| Compound | Symmetry | Case | Method | Remark | Result |
|---|---|---|---|---|---|
| O₆SnSrZr₂ | R3, rhombohedral | - | DFT-LDA | - | orientationally averaged effective hole mass (harmonic average) 1.329 m_0 |
| AgAl₃Ni₈ | P-6m2, hexagonal | - | PET-OMat-S (machine-learned potential) | - | enthalpy of formation -0.25 eV/atom |
| Hg₂RbSb₂Tl | P-3m1, trigonal | - | DFT (PBEsol) | without LO-TO splitting | highest optical phonon frequency at Γ 133 cm^-1 |
| C₂GePb | P3m1, trigonal | at a pressure of 1 GPa | DFT-LDA | - | cell volume per atom 14.8 Å³/atom |